First-principles data

monoclinic hafnia (#14), Ta at an interstitial site, charge -1, atom: Hf with 7 O at 2.14 to 2.25 Å and 1 Ta at 2.64 Å, 2.6 Å from the defect by r²SCAN => Bader charge of Hf (ground state) 2.24 e